{"compound": "Y2Si2Se7", "space_group": "C2/m", "method": "DFT (LDA)", "E_f [eV atom⁻¹]": -0.88}